Computed values

Calculations on monoclinic AgTcO4Br [C2/m, monoclinic] with r2SCAN shifted to the HSE06 gap yield a direct absorption at 589 nm of 60 per μm.
With r2SCAN+U+rVV10 shifted to the HSE06 gap, we obtain for monoclinic Tl2Hg2NiCl8 [C2/m, monoclinic] a refractive index at long wavelengths of 2.02, an electronic permittivity of 4.08, a refractive index at 589 nm of 2.08, a birefringence at long wavelengths of 0.196, a birefringence at 589 nm of 0.221 and a Abbe number of 22.